DFT results

formula & space group & theory & elastic modulus C$_{33}$ [GPa] & elastic modulus C$_{44}$ [GPa] & elastic modulus C$_{66}$ [GPa] \\
\hline
monoclinic NiSO$_4$·H$_2$O & C2/c, No. 15 & revTPSS & 88.8 & 33.8 & 31.1 \\